Computed values

Task: estimate the r2SCAN+rVV10 result for the point defect In_Bi (7-fold site) in bismuth niobate (space group P-1) (on 1 of 4 sublattice sites).
Answer: substitution energy E_sub -0.80 eV

Q: What does r²SCAN give for Cs2SrZn2Se4 (space group C2/m)?
A: The CBM effective mass is 0.25 m₀.

Q: What does r²SCAN give for a neutral Ag vacancy (site 2 of 3) in Pd3Ag2Al (space group C2/m) (36-atom cell, from the pure elements)?
A: The defect formation energy is 0.41 eV.

Q: What does SevenNet-l3i5 (machine-learned potential) give for a (010)-oriented gadolinium monosilicide surface (space group Pnma) (thickness t = 7.7 Å)?
A: The specific surface energy is 0.98 J m⁻².